| formula | space group | functional | result |
|---|---|---|---|
| KNa₃H₂O₂Cl₂ | Pm, #6 | r²SCAN | ρ 2.156 g/cm³; ⟨d_NN⟩ 1.900 Å; lattice constant a 5.934 Å; b 3.766 Å; lattice constant c 7.567 Å; lattice angle β of the conventional cell 104.2 ° |
| vacancy-ordered double perovskite Rb2SeBr6 | Fm-3m | HSE | ρ 3.886 g/cm³; ⟨d_NN⟩ 2.841 Å; lattice constant a 10.76 Å; avg. 1NN shell distance (Br site) 2.565 Å |